Simulation summary

Compound & Symmetry & Functional & Remark & Highest optical phonon frequency at Γ [cm⁻¹] \\
\hline
Hf1 Lu2 O5 & Imm2, orthorhombic & r²SCAN & without LO-TO splitting & 655 \\